Relaxed structures from a DFT study of interstitial O near the interface of amorphous HfO2 on amorphous InGaZnO4

They can include metastable forms and reference structures, such as a clean host or a free molecule. Learned potentials proposed many of the starting structures, and made any amorphous part.

A periodic cell (Ga40Hf80In40O321Zn40), relaxed in HSE06:
521
Lattice="11 11 0 -11 11 0 0 0 26.3517" pbc="T T T"
O -4.949 8.418 0.112
O 6.051 8.43 0.111
O -3.114 12.068 0.053
O 7.898 12.078 0.058
In 1.706 9.337 0.242
In -9.291 9.326 0.253
O 4.349 5.747 0.428
O 4.361 16.733 0.429
O -5.82 11.092 0.474
O 5.171 11.111 0.483
Ga 0.856 4.341 0.711
O -7.573 8.289 0.661
O 3.419 8.298 0.664
Ga 0.86 15.341 0.725
In -1.429 2.124 0.91
O -0.616 5.619 0.874
In -1.461 13.157 0.899
O -0.615 16.618 0.886
Zn -5.785 13.033 0.996
Zn 5.212 13.047 1.013
O 0.178 7.988 1.122
O 0.187 18.979 1.128
O -3.344 9.798 1.515
O 7.668 9.8 1.513
Zn -4.044 7.479 1.589
Zn 6.965 7.507 1.6
O -3.823 5.418 1.682
O -3.821 16.438 1.679
In -6.165 9.572 1.813
In 4.821 9.582 1.811
In -1.314 9.538 1.864
O -10.271 10.299 1.864
O 0.72 10.316 1.85
In -9.124 12.035 1.915
In 1.869 12.059 1.913
In -1.306 20.523 1.892
O 0.759 2.843 1.984
O 1.828 5.377 1.976
O 0.746 13.856 1.995
O 1.838 16.376 1.984
Zn -3.742 11.606 2.06
Zn 7.259 11.611 2.05
Ga -2.006 5.513 2.208
In 3.62 6.616 2.202
O -7.365 13.147 2.2
O 3.629 13.169 2.213
Ga -2.008 16.53 2.226
In 3.625 17.613 2.188
O -2.239 7.449 2.316
O -4.398 13.432 2.348
O -2.23 18.459 2.329
O 6.6 13.433 2.374
Ga 0.632 6.774 2.457
Ga 0.642 17.773 2.47
O -1.764 3.674 2.622
O -1.774 14.691 2.632
O -1.772 11.919 2.676
O 9.244 11.892 2.68
O -5.663 7.754 2.779
O 5.333 7.765 2.771
O -7.803 10.446 2.818
O 3.181 10.458 2.818
Zn 2.931 3.781 2.877
Zn 2.946 14.798 2.922
Zn -4.824 15.223 2.886
Zn 6.182 15.226 2.929
O 1.958 7.842 3.109
O 1.98 18.832 3.113
O 4.482 4.889 3.431
O -5.153 10.853 3.397
O 5.841 10.864 3.386
Ga 1.595 9.638 3.548
O 4.494 15.918 3.483
O -0.551 5.932 3.627
Ga -9.367 9.618 3.58
O -0.543 16.941 3.642
Zn -6.774 11.936 3.709
Zn 4.221 11.94 3.708
In 0.092 3.854 3.783
Zn -2.861 13.464 3.824
Zn 8.153 13.456 3.83
In 0.084 14.858 3.8
O -0.735 9.31 3.922
O -0.703 20.286 3.948
O -9.785 11.608 4.104
O 1.195 11.639 4.092
O -3.37 5.99 4.544
In -1.917 7.603 4.513
O -3.362 16.996 4.536
O 1.981 4.006 4.577
In -0.829 11.391 4.598
In 10.192 11.365 4.606
O 1.974 15.027 4.597
In -1.895 18.593 4.561
In -5.238 7.172 4.744
In 5.784 7.2 4.734
Ga 6.835 10.393 4.832
O 3.659 6.827 4.906
O 7.272 8.664 4.915
Ga -4.176 10.373 4.851
O -3.749 8.639 4.982
O -4.246 14.259 5.013
O 6.783 14.273 5.033
O 3.661 17.854 4.977
O -0.792 2.646 5.191
O 8.178 11.667 5.243
O -0.812 13.661 5.207
O -2.838 11.652 5.252
O -8.92 9.451 5.428
O 1.998 9.454 5.397
O -7.264 12.703 5.404
O 3.733 12.707 5.402
In 3.622 4.826 5.519
In 3.591 15.863 5.581
Ga -3.761 4.815 5.903
Ga -3.774 15.801 5.872
Ga 2.934 8.03 6.035
In -8.98 11.605 6.091
In 1.99 11.648 6.08
Zn -5.563 13.141 6.066
Zn 5.435 13.156 6.054
Ga -8.008 8.041 6.158
O -5.388 5.6 6.324
O 5.584 5.583 6.254
O -5.035 11.074 6.338
O 5.974 11.089 6.319
O -1.108 7.505 6.456
O -0.055 10.759 6.498
O -1.119 18.492 6.517
O -0.038 21.731 6.511
O 4.667 8.505 6.637
O -6.258 8.474 6.752
Zn 0.349 8.809 6.754
Zn 0.352 19.778 6.804
Ga -0.366 3.057 6.935
Ga -0.408 14.09 6.96
Ga -3.269 11.957 7.099
Ga 7.744 11.99 7.082
O 1.801 7.437 7.338
O 0.064 4.771 7.426
O -2.681 4.899 7.4
Ga 4.85 10.148 7.437
O -2.699 15.808 7.353
O 1.803 18.462 7.407
Ga -6.13 10.143 7.493
O -0.029 15.795 7.496
O 0.997 1.925 7.595
O 3.314 4.58 7.574
Ga -1.251 6.097 7.582
Zn 5.29 6.931 7.641
O 0.976 12.948 7.597
O 3.218 15.557 7.595
Zn -5.458 6.959 7.74
O -7.868 10.72 7.721
O 3.11 10.723 7.676
O -4.538 13.227 7.717
O 6.474 13.252 7.697
Ga -1.389 17.135 7.704
O -1.802 2.183 7.767
O -1.818 13.146 7.776
O 7.089 7.68 7.859
Zn 1.734 5.631 8.062
O -2.548 10.581 8.089
O 8.46 10.634 8.097
Zn 1.641 16.642 8.123
In -0.612 11.396 8.434
In 10.4 11.402 8.441
O -3.82 7.28 8.7
O 0.577 9.525 8.828
In -3.207 3.467 8.929
In -3.198 14.443 8.934
O -3.194 17.934 8.913
O 0.586 20.55 8.869
O 5.714 10.41 9.012
O -5.254 10.407 9.058
Zn 2.025 13.267 9.149
Zn 2.019 2.259 9.159
In 7.556 9.223 9.24
Ga 2.355 9.995 9.223
Ga 4.194 4.531 9.281
O 4.614 6.437 9.31
O -0.754 6.668 9.326
In -3.446 9.186 9.275
Ga -8.63 9.997 9.268
Ga 4.154 15.554 9.271
O 4.508 17.443 9.284
Zn -5.495 12.394 9.45
Zn 5.501 12.396 9.426
O -0.588 17.637 9.394
O -7.078 13.683 9.538
O 3.933 13.691 9.531
O -7.366 8.911 10.019
O 3.606 8.883 9.97
O -4.906 15.434 10.045
O 6.103 15.484 10.01
O 2.442 5.417 10.102
Ga -0.106 8.327 10.07
O 2.406 16.4 10.149
Ga -0.088 19.337 10.102
O -8.862 11.471 10.293
O 2.155 11.458 10.26
O -3.809 12.939 10.293
O 7.172 12.962 10.281
O -0.911 0.918 10.406
O -0.896 11.905 10.402
O -1.984 3.962 10.602
In 6.367 6.513 10.618
In -4.673 6.591 10.555
Ga 3.166 7.145 10.58
O -1.728 9.015 10.608
O -1.962 14.964 10.587
Ga 3.161 18.144 10.57
O -1.737 20.016 10.595
Ga -1.376 5.687 10.78
Ga -1.323 16.678 10.803
O 1.352 2.775 10.932
O 6.439 8.673 10.931
Ga 4.91 9.815 11.038
O 1.383 13.738 10.954
O 1.385 7.892 11.077
O -4.516 8.774 11.092
Ga -6.078 9.851 11.102
O 1.415 18.924 11.107
O 5.039 11.641 11.265
O -5.972 11.683 11.299
In -2.656 11.657 11.373
In 8.322 11.681 11.37
Ga 1.708 4.42 11.627
O -2.823 6.43 11.613
Zn -10.367 11.59 11.561
Zn 0.663 11.617 11.554
In -7.635 12.842 11.566
In 3.397 12.826 11.551
Zn -4.259 14.308 11.72
Zn 6.775 14.364 11.692
Ga 1.73 15.384 11.659
O -2.775 17.406 11.655
O 0.008 5.219 11.894
O -6.445 6.737 11.896
O 4.544 6.721 11.893
O 0.019 16.166 11.942
O 3.486 3.914 12.145
O 3.524 14.896 12.146
In -1.126 3.24 12.458
In -2.418 8.442 12.544
In -1.153 14.234 12.467
O 0.299 9.956 12.565
In -2.358 19.45 12.554
O 0.241 20.922 12.559
O 4.271 9.414 12.746
O -6.746 9.433 12.788
Ga 4.45 5.213 12.91
O -3.066 13.162 12.897
O 7.946 13.174 12.887
Ga 4.472 16.215 12.896
Ga 1.048 8.326 12.959
O -2.901 10.504 13.02
O 8.004 10.489 12.978
Ga 1.063 19.32 12.981
O -0.208 1.567 13.184
O -0.211 12.578 13.192
O -4.82 15.529 13.152
O 6.193 15.524 13.158
O -8.364 12.019 13.32
O 2.657 12.012 13.309
O 2.014 6.697 13.445
O -0.611 7.487 13.357
O -0.592 18.462 13.363
Zn -5.474 8.251 13.486
Zn 5.545 8.282 13.5
O 2.023 17.691 13.467
O 1.171 3.92 13.586
O 1.228 14.913 13.614
Zn -3.239 5.793 13.713
Zn -3.221 16.796 13.716
O -3.768 7.629 13.833
O 7.245 7.641 13.798
O -1.599 4.605 13.979
Zn -0.71 10.731 13.95
Zn 10.327 10.735 13.978
O -1.588 15.591 14.002
Hf 0.228 5.729 14.123
Zn 3.291 10.314 14.122
Hf 0.253 16.703 14.139
Zn -7.71 10.33 14.152
Hf 1.44 2.132 14.465
Hf 1.453 13.111 14.465
Hf -3.562 11.968 14.639
Hf 7.424 11.965 14.612
O 4.258 5.509 14.732
O 1.864 8.857 14.728
O 4.269 16.513 14.723
O 1.857 19.861 14.736
O -5.332 13.264 15.088
O 5.663 13.253 15.079
Hf 2.993 7.143 15.264
O -6.279 8.211 15.325
O 4.727 8.207 15.318
Hf 3 18.136 15.274
O -2.017 10.893 15.39
O 8.977 10.891 15.355
Hf -5.316 15.241 15.41
Hf 5.679 15.232 15.405
O -10.324 11.317 15.51
O 0.68 11.312 15.511
O -3.644 5.189 15.663
O -4.899 10.835 15.728
O 6.105 10.827 15.721
O -2.547 13.358 15.722
O 8.441 13.355 15.709
O -3.637 16.195 15.657
O 1.647 5.674 15.818
O -8.117 13.62 15.848
O 1.664 16.659 15.842
O 0.104 2.788 15.933
O -0.796 6.01 15.906
O 2.893 13.604 15.851
O 0.123 13.791 15.937
O -0.781 17.008 15.913
O 3.366 10.729 16.038
O -7.643 10.743 16.057
Hf -1.811 4.269 16.189
Hf -1.802 15.271 16.198
Hf -6.468 12.265 16.532
Hf 4.532 12.255 16.528
Hf -0.998 1.159 16.566
Hf -0.977 12.161 16.577
Hf -9.681 9.736 16.718
Hf 1.327 9.736 16.709
Hf -5.152 9.037 16.779
Hf 5.847 9.037 16.78
O -3.478 8.048 16.936
O 7.521 8.045 16.936
O 2.411 7.861 17.13
O -0.184 8.261 17.127
O 2.409 18.865 17.136
O -0.186 19.258 17.135
O -5.59 15.293 17.345
O 5.404 15.287 17.34
Hf 0.598 6.409 17.436
Hf 0.603 17.408 17.448
Hf 1.767 3.35 17.483
Hf 1.771 14.351 17.477
O -0.114 4.337 17.649
O -0.113 15.335 17.659
O -0.507 10.603 17.813
O 10.487 10.604 17.8
O -5.898 7.411 17.914
O 5.101 7.412 17.916
O -2.685 4.619 17.955
O -5.146 12.473 18.046
O 5.856 12.471 18.043
O -2.686 15.625 17.96
Hf -1.949 8.756 18.135
Hf -1.95 19.752 18.139
Hf -4.249 6.107 18.164
Hf -4.25 17.109 18.173
O -1.659 1.972 18.292
O 2.272 10.269 18.343
O -1.657 12.973 18.301
O -7.522 13.287 18.26
O 3.48 13.285 18.262
O -8.739 10.267 18.352
O 2.103 5.149 18.546
O -5.893 9.923 18.517
O 5.109 9.925 18.516
O -3.035 10.399 18.556
O 7.967 10.399 18.552
O 2.105 16.148 18.556
O 1.041 1.982 18.66
O 1.043 12.979 18.653
Hf -7.451 8.504 19.016
Hf 3.55 8.506 19.018
O -2.869 7.189 19.204
Hf -5.779 14.214 19.16
Hf 5.223 14.213 19.155
O -2.869 18.19 19.212
Hf -1.17 3.764 19.298
O -0.409 6.141 19.315
Hf -1.17 14.764 19.306
O -0.41 17.139 19.323
Hf -1.32 11.402 19.644
Hf 9.683 11.401 19.639
O -5.156 5.291 19.704
O 1.673 7.777 19.686
Hf -4.685 11.251 19.747
Hf 6.318 11.254 19.745
Hf -8.438 11.844 19.686
Hf 2.565 11.845 19.681
O -5.157 16.292 19.712
O 1.671 18.773 19.687
O -1.011 8.985 19.963
O -1.009 19.993 19.962
O -4.161 13.507 20.176
O 6.842 13.506 20.176
Hf 1.376 5.772 20.366
O -6.441 12.275 20.371
O 4.563 12.274 20.37
Hf 1.377 16.769 20.373
O -2.361 4.766 20.531
O -2.363 15.765 20.539
O -8 9.923 20.613
O 3.002 9.925 20.612
O -10.466 11.172 20.61
O 0.534 11.172 20.61
O -1.283 2.185 20.741
O 0.418 4.039 20.72
O -6.738 7.595 20.658
O 4.264 7.598 20.661
O 0.42 15.035 20.722
O -1.284 13.184 20.752
O -6.825 14.83 20.798
O 4.178 14.828 20.794
Hf -1.744 6.673 20.912
O -2.892 11.167 20.915
O 8.113 11.165 20.913
Hf -1.743 17.67 20.921
Hf 0.802 9.127 21.033
Hf 0.804 20.126 21.033
O -5.01 9.921 21.438
O 5.992 9.924 21.441
O -8.727 13.003 21.383
O 2.279 13.002 21.382
Hf 4.664 5.724 21.6
Hf 4.667 16.721 21.596
Hf -3.477 3.559 21.743
O 0.16 7.032 21.739
Hf -3.487 14.559 21.745
O 0.161 18.032 21.744
Hf 0.383 2.238 21.87
O -3.075 7.826 21.867
Hf 0.389 13.235 21.87
O -3.078 18.827 21.867
O 2.54 5.932 21.978
O 2.542 16.931 21.983
O -4.494 5.218 22.287
Hf -6.811 9.225 22.252
Hf 4.189 9.231 22.255
Hf -6.879 13.333 22.325
Hf 4.127 13.333 22.323
O -4.497 16.221 22.293
Hf -3.097 9.778 22.387
Hf 7.906 9.777 22.386
O 2.082 8.689 22.597
O -0.928 9.562 22.57
O 2.081 19.688 22.599
O -0.925 20.558 22.572
O -2.058 5.626 22.85
O -6.965 11.226 22.842
O 4.043 11.231 22.846
O -4.847 13.433 22.885
O 6.163 13.434 22.888
O -2.055 16.635 22.856
O -5.914 7.389 23.086
O 5.087 7.396 23.091
O -2.278 2.887 23.23
O 4.14 4.288 23.215
O -2.299 13.902 23.244
O 4.143 15.287 23.211
Hf 1.533 6.966 23.44
Hf 1.532 17.966 23.446
O 0.6 0.821 23.453
O 0.4 3.393 23.524
O 0.603 11.821 23.453
O 0.392 14.391 23.523
Hf -3.757 6.732 23.561
Hf -3.757 17.735 23.564
O -2.497 11.121 24.007
O 8.51 11.118 24.012
O -3.76 8.775 24.107
O 7.249 8.774 24.109
Hf -1.316 4.422 24.331
O -7.755 13.109 24.297
O 3.249 13.117 24.297
Hf -1.316 15.422 24.339
Hf -0.61 10.425 24.37
Hf 10.399 10.415 24.372
O -7.03 9.269 24.495
O 3.965 9.278 24.502
O 0.093 6.027 24.582
O -4.888 11.324 24.583
O 6.119 11.323 24.592
Hf -3.689 12.997 24.572
Hf 7.328 12.993 24.565
O 0.092 17.027 24.586
O 2.954 6.354 24.688
O 2.953 17.347 24.693
O -5.112 5.86 24.891
O 0.615 8.642 24.89
Hf -6.884 11.238 24.87
Hf 4.121 11.248 24.876
O -5.114 16.863 24.896
O 0.62 19.635 24.895
Hf 1.194 2.067 24.998
Hf 1.19 13.07 25.001
Hf 3.985 4.375 25.178
O -2.504 6.376 25.24
Hf 3.978 15.364 25.174
O -2.505 17.36 25.248
Hf -6.423 7.43 25.316
Hf 4.574 7.438 25.323
O -2.796 3.634 25.547
O -2.779 14.617 25.583
O -5.458 14.097 25.744
Hf -0.844 7.285 25.846
Hf -3.728 10.032 25.782
Hf 7.285 10.031 25.783
O 5.536 14.097 25.754
O -0.201 0.802 25.92
O -0.285 3.336 25.933
O -1.703 9.254 25.881
O -0.213 11.814 25.916
O -0.277 14.346 25.934
Hf -0.843 18.279 25.856
O -1.697 20.245 25.879
O 2.239 3.703 25.995
O 2.238 14.699 26.002
O -8.626 11.374 26.121
O 2.369 11.387 26.121
Zn -4.19 4.8 26.244
Zn -4.162 15.821 26.238
